Calculated properties

Crystal, Space group, Theory, Magnetization M [μB per atom]
Sc2MgC4, P2/m, r2SCAN, 0.00
BiFeWO6, Pna21, r2SCAN+U, 0.00
hexagonal In₂SrAs₂, P6₃/mmc, HSE06+D3, 0.00
orthorhombic SnTi₂SrO₆, Amm2, r2SCAN, 0.00
rhombohedral WSnMgBaO₆, R3m, r2SCAN, 0.00
cubic RhMnTe, F4̄3m, r2SCAN, 1.37
triclinic AlLi₇Ge₂P₆, P1, r2SCANh, 0.00
orthorhombic ZnBaOSe, Cmcm, HSE06, 0.00
KNbS2, P63/mmc, r2SCAN+rVV10, 0.00
K6O, P63/m, r2SCAN, 0.00
monoclinic WHg₂O₄, C2/c, r2SCAN+U, 0.00
monoclinic TiHf₅Ba₂Ra₄O₁₈, C2/m, r2SCAN, 0.00